DFT results

We ran r2SCAN+rVV10 with HSE06 band edges on SrTiO3(100)/NaCl(100), coincidence cell 2 and found that its valence offset (film less substrate) is 0.692 eV and its conduction offset (film less substrate) is -2.66 eV.
We ran r2SCAN+rVV10 with HSE06 band edges on Fd-3m Ge(100) on F-43m TmNiSb(100) (remark: 4f levels left out) and found that its valence offset (film less substrate) is 0.161 eV and its conduction offset (film less substrate) is 0.449 eV.
When Fm-3m CaO(100) on Fm-3m Li2Se(110) is calculated with r2SCAN+rVV10 with HSE06 band edges, the valence offset (film less substrate) is -0.513 eV and the conduction offset (film less substrate) is 1.12 eV.
We ran r2SCAN+rVV10 with HSE06 band edges on ScAlN2(010) [wurtzite (10-10)]/Si(100), coincidence cell 4 and found that its valence offset (film less substrate) is -2.44 eV and its conduction offset (film less substrate) is 0.657 eV.
We ran r2SCAN+rVV10 with HSE06 band edges on K3Bi(0001)/Si(111) and found that its valence offset (film less substrate) is 0.458 eV and its conduction offset (film less substrate) is -0.488 eV.
When AgBr(111)/GaAs(111)B, coincidence cell 3 is calculated with r2SCAN+rVV10 with HSE06 band edges, the valence offset (film less substrate) is -1.06 eV and the conduction offset (film less substrate) is -0.423 eV.
We ran r2SCAN+rVV10 with HSE06 band edges on LiO(11-20)/CaF2(110) and found that its valence offset (film less substrate) is 2.86 eV and its conduction offset (film less substrate) is -2.28 eV.
We ran r2SCAN+rVV10 with HSE06 band edges on cubic ZnS(110)/ZnGeP2(110) and found that its valence offset (film less substrate) is -1.23 eV and its conduction offset (film less substrate) is 0.303 eV.
When Pbam Bi2Al4O9(100) on Fd-3m Ge(110) is calculated with r2SCAN+rVV10 with HSE06 band edges, the valence offset (film less substrate) is -2.80 eV and the conduction offset (film less substrate) is 0.388 eV.
We ran r2SCAN+rVV10 with HSE06 band edges on KHoS2(10-14)/ZnPtF6(01-12) (remark: 4f levels left out) and found that its valence offset (film less substrate) is 3.29 eV and its conduction offset (film less substrate) is 2.20 eV.
When hexagonal BN(0001)/CaCd2As2(0001), coincidence cell 2 is calculated with r2SCAN+rVV10 with HSE06 band edges, the valence offset (film less substrate) is -2.70 eV and the conduction offset (film less substrate) is 1.92 eV.
When AlP(110)/RuAs2(001), coincidence cell 3 is calculated with r2SCAN+rVV10 with HSE06 band edges, the valence offset (film less substrate) is -0.547 eV and the conduction offset (film less substrate) is 0.720 eV.